{"formula": "zinc-blende GaAs", "sg": "F-43m", "case": "interstitial Fe, charge +1, spin 3/2, about C3v symmetry, nucleus: As with 4 Ga at 2.47 to 2.49 Å and 1 Fe at 2.88 Å, 2.88 Å from the atom with the most spin, mean of 3 alike", "xc": "DD-PBE0 on HSE06 geometries", "remark": "the isotropic part lacks core polarization", "isotropic part of the ⁷⁵As hyperfine interaction [MHz]": 26.1, "axial hyperfine interaction parameter b for ⁷⁵As (where A∥ = a + 2b) [MHz]": -1.77}